DFT results

Crystal & Symmetry & Case & Method & Result \\
\hline
Ag$_4$AsTe$_4$I & I$\bar{4}$ & temperature: 600 & PET-MAD, anharmonic (SCPH), on a structure that the potential relaxed and DFT didn't & minimum static SCPH frequency in the supercell at 600 K with a machine-learning interatomic potential 13 cm⁻¹; lowest static phonon frequency among unit-cell-doubling modes at 600 K from SCPH using a machine-learning interatomic potential 13 cm⁻¹; static SCPH frequency of the lowest zone-center optical mode at 600 K using an MLIP 29 cm⁻¹; static frequency of the lowest Γ-point optical phonon, if polar, at 600 K from SCPH with a machine-learned potential 29 cm⁻¹; anharmonicity measure σ including zero-point motion at 600 K from SCPH with a machine-learned potential 0.51; MLIP-based SCPH volume V at T = 600 K 31.19 A^3/atom \\
Cs$_2$WO$_4$ & Pnma & temperature: 600 & PET-OMAD, anharmonic (SCPH), on a structure that the potential relaxed and DFT didn't & minimum static SCPH frequency in the supercell at 600 K with a machine-learning interatomic potential 9 cm⁻¹; lowest static phonon frequency among unit-cell-doubling modes at 600 K from SCPH using a machine-learning interatomic potential 9 cm⁻¹; static SCPH frequency of the lowest zone-center optical mode at 600 K using an MLIP 14 cm⁻¹; anharmonicity measure σ including zero-point motion at 600 K from SCPH with a machine-learned potential 0.40; MLIP-based SCPH volume V at T = 600 K 24.35 A^3/atom; F$_{vib}$(600 K, SCPH, MLIP) -153.1 meV per atom \\
AgCuHg$_2$AsI$_3$ & Pmc2$_1$ & temperature: 600 & PET-MAD, anharmonic (SCPH), on a structure that the potential relaxed and DFT didn't & minimum static SCPH frequency in the supercell at 600 K with a machine-learning interatomic potential 6 cm⁻¹; lowest static phonon frequency among unit-cell-doubling modes at 600 K from SCPH using a machine-learning interatomic potential 6 cm⁻¹; static SCPH frequency of the lowest zone-center optical mode at 600 K using an MLIP 15 cm⁻¹; static frequency of the lowest Γ-point optical phonon, if polar, at 600 K from SCPH with a machine-learned potential 15 cm⁻¹; anharmonicity measure σ including zero-point motion at 600 K from SCPH with a machine-learned potential 0.52; MLIP-based SCPH volume V at T = 600 K 33.92 A^3/atom \\